compound & symmetry & theory & E_mix (ref. InAsS and InPS, both P21/m) [meV atom⁻¹] \\
\hline
In4As3PS4 & Cm, #8 & DFT (r2SCAN) & -1.003 \\